In3BN2P2 (#115) by DFT-r2SCAN -> bulk modulus B0 118 GPa
RbBaF3 (#161) by PBE0+SOC -> bulk modulus B0 31 GPa
Y2ZnIn (#123) by HISS -> bulk modulus B0 64 GPa
Cu4TiSe4 (I-42m) by DFT-PBEsol -> bulk modulus B0 76 GPa
Cu2PbS2Se (#44) by PET-MAD-S 1.6 (machine-learned potential) -> bulk modulus B0 63 GPa
B2PN (#160) by DFT-PBEsol -> bulk modulus B0 222 GPa
La2Rh4NiPdB2 (#139) by HSE12 -> bulk modulus B0 173 GPa
KLiSO4 (lithium potassium sulfate) (#216) by SevenNet-0 (machine-learned potential) -> bulk modulus B0 39 GPa
HfSc2Mn3Ge3 (#38) by PET-OMat-S (machine-learned potential) -> bulk modulus B0 109 GPa
Mg4S2SeTe (Cm) by MACE-MPA-0 (machine-learned potential) -> bulk modulus B0 45 GPa
KLi2Sb (Fm-3m) by HSE12 -> bulk modulus B0 27 GPa
InAl3Sb2P2 (#156) by DFT-HSE06 -> bulk modulus B0 65 GPa
InGa2Al3Se3S3 (#157) by rVV10 -> bulk modulus B0 32 GPa
Ba2CoSn (#160) by DFT-PBEsol -> bulk modulus B0 15 GPa
RbK3Na2As2 (#156) by PET-OMat-S (machine-learned potential) -> bulk modulus B0 14 GPa
CrMo2Si (#40) by MACE-MPA-0 (machine-learned potential) -> bulk modulus B0 244 GPa